DFT results

hybrid DFT (HSE06) gives hexagonal Mo4AlGeC2 (space group P-6m2) (-1.2% equibiaxial strain in (10-10)) a density of states within about 0.2 eV of the Fermi energy of 0.434 states/eV per atom, a strain energy per atom of 4.974 meV atom⁻¹ and a mean in-plane stress σ∥ (positive = tensile) of -5.251 GPa.
HISS+SOC gives L12 ScIr3 (at p = 2 GPa) a density of states within about 0.2 eV of the Fermi energy of 0.738 states/eV per atom, a Fermi-surface average of vF of 4.299 10⁵ m/s, an isotropic shear modulus μ (Hill approximation) of 149.2 GPa, a Young's modulus E in the Hill approximation of 382.0 GPa, an elastic stiffness coefficient c11 of 413.3 GPa and an elastic stiffness coefficient c12 of 228.4 GPa.
TPSS gives trigonal RuTi2O6 (space group P312) a density of states within about 0.2 eV of the Fermi energy of 0.323 states/eV per atom, a spin polarization near the Fermi level of -86.37 % and a largest local magnetic moment (spin contribution) of 1.273 μ_B.
WC predicts that LaInGa (space group P63/mmc) has a density of states within about 0.2 eV of the Fermi energy of 0.595 states/eV per atom.